{"formula": "Be", "sg": "P63/mmc", "case": "-1.5% biaxial strain in the (10-10) plane", "xc": "PBE", "density of states within about 0.2 eV of the Fermi level [states/eV per atom]": 0.060, "Drude plasma energy (mean over directions) [eV]": 5.744, "resistivity times mean free path, ρλ (mean over directions) [10⁻¹⁶ Ω m²]": 18.94, "energy relative to the unstrained cell [meV/atom]": 4.034, "mean in-plane stress, positive in tension [GPa]": -5.333}
{"formula": "TiWRuCu", "sg": "P4mm", "xc": "PBEsol", "density of states within about 0.2 eV of the Fermi level [states/eV per atom]": 0.472, "mean Fermi velocity [10⁵ m/s]": 3.701, "shear modulus (Hill average) [GPa]": 95.85, "Young's modulus (Hill average) [GPa]": 251.9, "elastic constant C11 [GPa]": 315.8, "elastic constant C12 [GPa]": 199.4}
{"formula": "B2 ZnY", "sg": "Pm-3m", "case": "+3% uniaxial strain along [001]", "xc": "PBEsol", "density of states within about 0.2 eV of the Fermi level [states/eV per atom]": 1.141, "mean Fermi velocity [10⁵ m/s]": 2.857, "Drude plasma energy (mean over directions) [eV]": 4.067, "Drude plasma energy (in the basal plane) [eV]": 3.811, "Drude plasma energy (along c) [eV]": 4.536, "resistivity times mean free path, ρλ (mean over directions) [10⁻¹⁶ Ω m²]": 11.18}
{"formula": "NaSn", "sg": "P4/mmm", "case": "on the lattice of NaBi", "xc": "LDA", "remark": "doubtful: the k-mesh, or the interpolation on it, may be too coarse", "density of states within about 0.2 eV of the Fermi level [states/eV per atom]": 0.488}